crystal	case	theory	remark	position of the +1/0 charge transition level relative to the valence-band maximum of 4H-SiC [eV]	position of the 0/-1 charge transition level relative to the valence-band maximum of 4H-SiC [eV]
Si vacancy with 3 N in place of 3 C beside it near the interface of nitrided SiO2 on the polar faces of 4H-SiC	depth 3.2 Å into 4H-SiC measured from interface 1, the (0001) Si face of 4H-SiC facing nitrided SiO2	HISS	one site in one model; the same calculation in HSE06 missed its lab check	1.83	1.98